First-principles data

r2SCAN meta-GGA predicts that the defect pair of interstitial hydrogen and off-center fluorine substituting for molybdenum in molybdenum (Im-3m) (108-site cell, pair separation 2.37 Å, no common host neighbours, F with 5 and H with 3 Mo neighbours) (remark: not checked against measurements; may include binding to the vacancy beside F; the interaction reaches far, so further shells and periodic images may matter) has a binding energy (positive for attraction) of 0.987 eV.